First-principles data

Calculations on an In atom (bonded to 5 O and 1 H; to 5 O without the defect; 1.97 Å from the defect) at interstitial H (charge -1; as H on metal; nearest metals In at 1.9 Å, In at 2.0 Å, Zn at 3.3 Å, Zn at 3.3 Å and Ga at 3.3 Å) in InGaZnO4 with an amorphous structure with LAK on r2SCAN geometries (remark: such values missed their lab check, which had only other elements; a learned potential made the glass; usually not the lowest form at this charge) yield a ¹¹⁵In quadrupolar coupling constant C_Q of 192 MHz.